Calculations on CuRuTi2 (P4/mmm) (on the lattice of RuCuAl2) with PBEsol yield a mean nearest-neighbour distance of 2.569 Å and a mean distance d_avg of the 14 nearest atoms from the Ti site of 2.743 Å.

With PBE+D3(BJ), we obtain for BrHSr (P4/nmm) (on the lattice of SrHI) a mean nearest-neighbour distance of 2.796 Å and a mean distance d_avg of the 8 nearest atoms from the Br site of 3.342 Å.

Calculations on GePt2Si (Pmc2_1) (+0.75% shear strain between [100] and [001]) with PBE yield a mean nearest-neighbour distance of 2.449 Å, a shortest Si–neighbor distance in the first coordination shell of 2.406 Å and a distance from silicon to the furthest atom in its first coordination sphere of 3.001 Å.

With PBEsol, we obtain for a sheet of SnNb2Se6 a mean nearest-neighbour distance of 2.621 Å, a thickness between the outermost atoms of 4.046 Å, a unit-cell parameter a of 3.313 Å, a b-axis length of 20.79 Å and an avg. 1NN shell distance (Se site) of 2.863 Å.

With PBEsol, we obtain for a sheet of Hf4S5Se3 (+2.4% biaxial strain in its plane) a mean nearest-neighbour distance of 2.578 Å, a thickness between the outermost atoms of 3.171 Å, a shortest Se–neighbor distance in the first coordination shell of 2.669 Å and a distance from selenium to the furthest atom in its first coordination sphere of 2.685 Å.

Calculations on Si2V (I4/mmm) (on the lattice of MoSi2) with PBEsol yield a mean nearest-neighbour distance of 2.577 Å and a mean distance d_avg of the 10 nearest atoms from the V site of 2.601 Å.

With PBEsol, we obtain for O4TiV (Pmn2_1) (+1.5% biaxial strain in the (001) plane, other dimensions held) a mean nearest-neighbour distance of 1.904 Å, a shortest Ti–neighbor distance in the first coordination shell of 1.921 Å and a distance from titanium to the furthest atom in its first coordination sphere of 2.088 Å.

With PBEsol, we obtain for Au2O3 (Fdd2) (+2.4% uniaxial strain along [001], other dimensions held) a mean nearest-neighbour distance of 1.981 Å, a shortest Au–neighbor distance in the first coordination shell of 1.961 Å and a distance from gold to the furthest atom in its first coordination sphere of 2.072 Å.

Calculations on Pt7Li (Fm-3m) (on the lattice of Pt7Cu) with PBEsol yield a mean nearest-neighbour distance of 2.745 Å and a mean distance d_avg of the 12 nearest atoms from the Li site of 2.745 Å.

Calculations on Ge5Si11 (Pm) (+1% biaxial strain in the (001) plane, other dimensions held) with r2SCAN yield a mean nearest-neighbour distance of 2.383 Å, a shortest Ge–neighbor distance in the first coordination shell of 2.391 Å and a distance from germanium to the furthest atom in its first coordination sphere of 2.444 Å.

With PBEsol, we obtain for PdPtSe4 (P2_1/c) (+1.6% uniaxial strain along [001], other dimensions held) a mean nearest-neighbour distance of 2.430 Å, a shortest Se–neighbor distance in the first coordination shell of 2.406 Å and a distance from selenium to the furthest atom in its first coordination sphere of 2.452 Å.

With r2SCAN, we obtain for MoP4Ta2W (Pmm2) (+1% uniaxial strain along [100], other dimensions held) a mean nearest-neighbour distance of 2.483 Å, a shortest Mo–neighbor distance in the first coordination shell of 2.468 Å and a distance from molybdenum to the furthest atom in its first coordination sphere of 2.477 Å.

Calculations on CoNbSi (P-62m) (+3.38% shear strain between [0001] and [1-100]) with r2SCAN yield a mean nearest-neighbour distance of 2.420 Å, a shortest Si–neighbor distance in the first coordination shell of 2.334 Å and a distance from silicon to the furthest atom in its first coordination sphere of 2.635 Å.

Calculations on a sheet of Mg2SiSe6S (+0.75% biaxial strain in its plane) with PBE (remark: doubtful: the cells may differ in a second way, such as a distortion that only some of them made, so their differences needn't come from the stated change) yield a mean nearest-neighbour distance of 2.361 Å, a thickness between the outermost atoms of 3.393 Å, a shortest Si–neighbor distance in the first coordination shell of 2.267 Å and a distance from silicon to the furthest atom in its first coordination sphere of 2.337 Å.

Calculations on Mg5O7Zn2 (I4/mmm) (+2.4% uniaxial strain along [001], other dimensions held) with PBE yield a mean nearest-neighbour distance of 2.139 Å, a shortest Mg–neighbor distance in the first coordination shell of 2.139 Å and a distance from magnesium to the furthest atom in its first coordination sphere of 2.184 Å.

Calculations on C2Hf3N2Zr (P4mm) (on the lattice of Hf3TiC2N2) with PBE yield a mean nearest-neighbour distance of 2.233 Å and a mean distance d_avg of the 6 nearest atoms from the Zr site of 2.266 Å.

Calculations on Ge2PbSnTe5 (P3m1) (+2% biaxial strain in the (0001) plane, other dimensions held) with rev-vdW-DF2 yield a mean nearest-neighbour distance of 2.993 Å, a shortest Pb–neighbor distance in the first coordination shell of 3.055 Å and a distance from lead to the furthest atom in its first coordination sphere of 3.055 Å.

Calculations on RhRu2Al3 (P-3m1) (on the lattice of RhNi2Al3) with PBE yield a mean nearest-neighbour distance of 2.540 Å and a mean distance d_avg of the 8 nearest atoms from the Ru site of 2.544 Å.

Calculations on O2Ti (P4_2/nmc) (on the lattice of ZrO2) with PBE yield a mean nearest-neighbour distance of 1.963 Å and a mean distance d_avg of the 4 nearest atoms from the Ti site of 1.963 Å.

With PBE, we obtain for Au4Zr (Pnma) (+1.12% shear strain between [100] and [010]) a mean nearest-neighbour distance of 2.872 Å, a shortest Au–neighbor distance in the first coordination shell of 2.837 Å and a distance from gold to the furthest atom in its first coordination sphere of 3.040 Å.

With r2SCAN, we obtain for K2PtSi2 (P-3m1) (on the lattice of Rb2PtSi2) a mean nearest-neighbour distance of 2.703 Å and a mean distance d_avg of the 6 nearest atoms from the K site of 3.635 Å.

Calculations on a sheet of HfSe2Te2V (+2% uniaxial strain along a shortest lattice vector, other dimensions held) with PBE yield a mean nearest-neighbour distance of 2.643 Å, a thickness between the outermost atoms of 3.384 Å, a shortest Hf–neighbor distance in the first coordination shell of 2.615 Å and a distance from hafnium to the furthest atom in its first coordination sphere of 2.918 Å.

Calculations on cubic perovskite F3KMg (Pm-3m) (+1% biaxial strain in the (110) plane, other dimensions held) with PBE yield a mean nearest-neighbour distance of 2.201 Å, a shortest Mg–neighbor distance in the first coordination shell of 2.033 Å and a distance from magnesium to the furthest atom in its first coordination sphere of 2.043 Å.

With PBE, we obtain for AsNb6P5 (Cm) (+2% uniaxial strain along [001], other dimensions held) a mean nearest-neighbour distance of 2.559 Å, a shortest As–neighbor distance in the first coordination shell of 2.615 Å and a distance from arsenic to the furthest atom in its first coordination sphere of 2.636 Å.

With PBEsol, we obtain for a sheet of Sc2Te3 a mean nearest-neighbour distance of 2.853 Å, a thickness between the outermost atoms of 6.850 Å, a unit-cell parameter a of 4.075 Å and a mean distance d_avg of the 6 nearest atoms from the Sc site of 2.913 Å.

With PBE, we obtain for Fe2Mn2Ni3Pd (Pmmm) (+1.5% uniaxial strain along [010], other dimensions held) a mean nearest-neighbour distance of 2.543 Å, a shortest Ni–neighbor distance in the first coordination shell of 2.507 Å and a distance from nickel to the furthest atom in its first coordination sphere of 2.711 Å.

Calculations on a sheet of AsGeSe (+2% uniaxial strain in its plane, at right angles to a shortest lattice vector, other dimensions held) with PBE yield a mean nearest-neighbour distance of 2.428 Å, a thickness between the outermost atoms of 3.423 Å, a shortest Ge–neighbor distance in the first coordination shell of 2.394 Å and a distance from germanium to the furthest atom in its first coordination sphere of 2.518 Å.

With PBE, we obtain for Ge3SSeTe (Cm) (+2.4% uniaxial strain along [001], other dimensions held) a mean nearest-neighbour distance of 2.620 Å, a shortest S–neighbor distance in the first coordination shell of 2.498 Å and a distance from sulfur to the furthest atom in its first coordination sphere of 2.558 Å.

Calculations on HfSSe (P3m1) (+4.5% uniaxial strain along [0001], other dimensions held) with PBE+D3(BJ) yield a mean nearest-neighbour distance of 2.583 Å, a shortest Hf–neighbor distance in the first coordination shell of 2.537 Å and a distance from hafnium to the furthest atom in its first coordination sphere of 2.673 Å.

With PBE, we obtain for GeSi (P6_3mc) (+3% shear strain between [11-20] and [1-100]) a mean nearest-neighbour distance of 2.414 Å, a shortest Ge–neighbor distance in the first coordination shell of 2.414 Å and a distance from germanium to the furthest atom in its first coordination sphere of 2.458 Å.

With PBEsol, we obtain for Ga2AlP3 (I-4m2) (+2% biaxial strain in the (110) plane, other dimensions held) a mean nearest-neighbour distance of 2.390 Å, a shortest P–neighbor distance in the first coordination shell of 2.388 Å and a distance from phosphorus to the furthest atom in its first coordination sphere of 2.394 Å.

Calculations on CaCl4Cs2 (I4/mmm) (on the lattice of Cs2CrCl4) with PBEsol yield a mean nearest-neighbour distance of 2.751 Å and a mean distance d_avg of the 6 nearest atoms from the Ca site of 2.564 Å.